Computed values

With r2SCAN+rVV10 with HSE06 band edges, we obtain for Pnma SrTa2O6(101) on P63mc ZnS(10-10) [4H polytype] a ΔEv (SrTa2O6 relative to ZnS) of -1.50 eV and a ΔEc (SrTa2O6 relative to ZnS) of -0.138 eV.

Calculations on HfO2 with a ZrSi overlayer with DFT (r2SCAN) (remark: a learned potential made the glass) yield a work function of the separated electrode of 3.42 eV and an unrelaxed work of adhesion of 2.13 J m-2.